We ran LC-ωPBE-D3(BJ)/SMD//B3LYP-D4 on the transformation of Br$_2$ plus In(OH)$_2$(NH$_2$)(H$_2$O) into NH$_2$Br plus InBr(OH)$_2$(H$_2$O) under aqueous conditions (1 mol dm⁻³ in pure water, undissociated forms, no explicit solvent) (remark: checked against only a few measurements) and found that its Gibbs energy of reaction at 25 °C is -17.7 kJ/mol.
When the transformation of HCl plus Ge(OH)$_4$ into H$_2$O plus GeCl(OH)$_3$ under aqueous conditions (1 mol dm⁻³ in pure water, undissociated forms, no explicit solvent) is calculated with LC-ωPBE-D3(BJ)/SMD//B3LYP-D4 (remark: checked against only a few measurements), the Gibbs energy of reaction at 25 °C is -24.9 kJ/mol.
When the transformation of Si(OH)$_3$(OCH$_2$CH$_3$) plus H$_2$O into CH$_3$CH$_2$OH plus Si(OH)$_4$ under aqueous conditions (1 mol dm⁻³ in pure water, undissociated forms, no explicit solvent) is calculated with r²SCAN-D4/SMD//B3LYP-D4 (remark: checked against only a few measurements), the Gibbs energy of reaction at 25 °C is -10.3 kJ/mol.
When the aqueous reaction HCl + Zr(OH)3(OZrF3) → ZrF3Cl + Zr(OH)4 (undissociated molecules at 1 mol/L in pure water, no explicit solvent) is calculated with PBE0-D3(BJ)/SMD//B3LYP-D4 (remark: checked against only a few measurements), the Gibbs energy of reaction at 25 °C is -5.3 kJ/mol.